## Na₄LiIO₆ in C2/m
r2SCAN shifted to the HSE06 gap results
onset of direct absorption at 1 per μm: 4.83 eV
calculated onset above band gap: 0.69 eV
onset of direct absorption at 10 per μm: 5.51 eV
direct absorption at 589 nm: 0.00 per μm
efficiency of an ideal solar cell 0.5 μm thick by direct absorption: 0.0 %

## K2TlScF6 in R-3
r2SCAN shifted to the HSE06 gap results
onset of direct absorption at 1 per μm: 6.11 eV
calculated onset above band gap: 0.02 eV
onset of direct absorption at 10 per μm: 6.44 eV
direct absorption at 589 nm: 0.00 per μm
efficiency of an ideal solar cell 0.5 μm thick by direct absorption: 0.0 %

## KRhBeH₆ in P312
r2SCAN shifted to the HSE06 gap results
onset of direct absorption at 1 per μm: 4.01 eV
calculated onset above band gap: 1.30 eV
onset of direct absorption at 10 per μm: 4.41 eV
direct absorption at 589 nm: 0.00 per μm
efficiency of an ideal solar cell 0.5 μm thick by direct absorption: 0.0 %

## SrCaF₄ in I4₁/amd
r2SCAN shifted to the HSE06 gap results
onset of direct absorption at 1 per μm: 9.36 eV
calculated onset above band gap: 0.19 eV
onset of direct absorption at 10 per μm: 9.87 eV
direct absorption at 589 nm: 0.00 per μm
efficiency of an ideal solar cell 0.5 μm thick by direct absorption: 0.0 %

## C₁₈H₁₄Cl₂PdS₂ in P1̄
r2SCAN+rVV10 shifted to the HSE06 gap results
onset of direct absorption at 1 per μm: 3.39 eV
calculated onset above band gap: 0.02 eV
onset of direct absorption at 10 per μm: 3.79 eV
direct absorption at 589 nm: 0.00 per μm
efficiency of an ideal solar cell 0.5 μm thick by direct absorption: 1.2 %

## Co2P2O7·2H2O in P21/c
r2SCAN+U shifted to the HSE06 gap results
onset of direct absorption at 1 per μm: 4.97 eV
calculated onset above band gap: 0.09 eV
onset of direct absorption at 10 per μm: 7.08 eV
direct absorption at 589 nm: 0.00 per μm
efficiency of an ideal solar cell 0.5 μm thick by direct absorption: 0.0 %

## Sc₂CrF₈ in C2/m
r2SCAN+U shifted to the HSE06 gap results
onset of direct absorption at 1 per μm: 4.21 eV
calculated onset above band gap: 0.45 eV
onset of direct absorption at 10 per μm: 5.47 eV
direct absorption at 589 nm: 0.00 per μm
efficiency of an ideal solar cell 0.5 μm thick by direct absorption: 0.0 %

## Li4TiSe4 in I-42m
r2SCAN shifted to the HSE06 gap results
onset of direct absorption at 1 per μm: 3.40 eV
calculated onset above band gap: 0.44 eV
onset of direct absorption at 10 per μm: 3.44 eV
direct absorption at 589 nm: 0.00 per μm
efficiency of an ideal solar cell 0.5 μm thick by direct absorption: 1.4 %

## BeGa₂I₄ in Cm
r2SCAN+rVV10 shifted to the HSE06 gap results
onset of direct absorption at 1 per μm: 3.23 eV
calculated onset above band gap: 0.47 eV
onset of direct absorption at 10 per μm: 3.37 eV
direct absorption at 589 nm: 0.00 per μm
efficiency of an ideal solar cell 0.5 μm thick by direct absorption: 2.2 %

## CrO₃ (chromium(VI) oxide) in Pmc2₁
r2SCAN+rVV10 shifted to the HSE06 gap results
onset of direct absorption at 1 per μm: 3.14 eV
calculated onset above band gap: 0.18 eV
onset of direct absorption at 10 per μm: 3.71 eV
direct absorption at 589 nm: 0.00 per μm
efficiency of an ideal solar cell 0.5 μm thick by direct absorption: 2.9 %

## K₂B₂S₇ in C2/c
r2SCAN shifted to the HSE06 gap results
onset of direct absorption at 1 per μm: 3.96 eV
calculated onset above band gap: 0.23 eV
onset of direct absorption at 10 per μm: 4.41 eV
direct absorption at 589 nm: 0.00 per μm
efficiency of an ideal solar cell 0.5 μm thick by direct absorption: 0.1 %

## CrSO₄·5H₂O in P1̄
r2SCAN+U+rVV10 shifted to the HSE06 gap results
onset of direct absorption at 1 per μm: 6.26 eV
calculated onset above band gap: 2.13 eV
onset of direct absorption at 10 per μm: 8.44 eV
direct absorption at 589 nm: 0.00 per μm
efficiency of an ideal solar cell 0.5 μm thick by direct absorption: 0.0 %

## Zr₂ON₂ in P1
r2SCAN shifted to the HSE06 gap results
onset of direct absorption at 1 per μm: 3.43 eV
calculated onset above band gap: 0.52 eV
onset of direct absorption at 10 per μm: 3.88 eV
direct absorption at 589 nm: 0.00 per μm
efficiency of an ideal solar cell 0.5 μm thick by direct absorption: 1.9 %

## VO(SeO₃) (vanadyl selenite) in P2₁/c
r2SCAN+U shifted to the HSE06 gap results
onset of direct absorption at 1 per μm: 3.59 eV
calculated onset above band gap: 0.39 eV
onset of direct absorption at 10 per μm: 5.25 eV
direct absorption at 589 nm: 0.00 per μm
efficiency of an ideal solar cell 0.5 μm thick by direct absorption: 1.1 %

## HoPaSi2O8 in I-4m2
r2SCAN shifted to the HSE06 gap results
remark: 4f levels left out
onset of direct absorption at 1 per μm: 4.92 eV
calculated onset above band gap: 0.04 eV
onset of direct absorption at 10 per μm: 5.07 eV
direct absorption at 589 nm: 0.00 per μm
efficiency of an ideal solar cell 0.5 μm thick by direct absorption: 0.0 %

## InTiVF₆ in C2/c
r2SCAN+U shifted to the HSE06 gap results
onset of direct absorption at 1 per μm: 2.81 eV
calculated onset above band gap: 0.02 eV
onset of direct absorption at 10 per μm: 4.98 eV
direct absorption at 589 nm: 0.00 per μm
efficiency of an ideal solar cell 0.5 μm thick by direct absorption: 2.8 %